Crystal & Space group & System & Functional & Average nearest-neighbor outward relaxation at the defect site [angstrom] & Greatest distance moved by any host atom [angstrom] \\
\hline
Si6C5Ge & P31m & neutral Si vacancy (site 3 of 3), 36-atom cell & DFT-r2SCAN & 0.059 & 1.825 \\
marcasite-type RuSb2 & Pnnm & neutral Ru vacancy, 24-atom cell & DFT-r2SCAN & -0.047 & 0.118 \\
trigonal Ge$_2$Bi$_2$Te$_5$ & - & neutral Te vacancy (next to 6 Ge), periodic cell with 36 atoms & r2SCAN+rVV10 & -0.054 & 0.156 \\
PtPdTe$_2$Se$_2$ & Pm, monoclinic & neutral Pt vacancy, periodic cell with 24 atoms & DFT-PBE & 0.148 & 0.479 \\
rutile tin dioxide & - & neutral O vacancy, 24-atom simulation cell, +2% equibiaxial strain parallel to (001) & DFT-PBEsol & -0.040 & 0.092 \\
Mo$_2$RuCo & P4/mmm, tetragonal & neutral Ru-on-Mo antisite, periodic cell with 32 atoms & DFT-PBEsol & -0.025 & 0.053 \\
CsCd4As3 & R-3m & neutral As vacancy (4-fold site), 32-atom cell & DFT-r2SCAN & -0.131 & 1.318 \\
Pb2AlTaO6 & P4/mmm & neutral Ta-on-Pb antisite, 30-atom cell & DFT-PBE & -0.027 & 0.452 \\
Cd$_5$HgS$_3$Te$_3$ & Pm, monoclinic & neutral Cd vacancy (site 2 of 5), periodic cell with 24 atoms & DFT-PBE & -0.323 & 1.235 \\
V2AlO4 & I41/amd & neutral V vacancy, 28-atom cell & DFT-PBE & 0.097 & 0.160 \\
BeMg$_2$S$_2$Se & P3m1, trigonal & neutral Se-on-S antisite (next to 3 Be and 1 Mg), periodic cell with 24 atoms & DFT-r2SCAN & 0.084 & 0.115 \\
W$_2$MoN$_3$ & P-6m2, hexagonal & neutral W vacancy, 24-atom simulation cell, +2% equibiaxial strain parallel to (0001) & DFT-PBEsol & 0.058 & 0.115 \\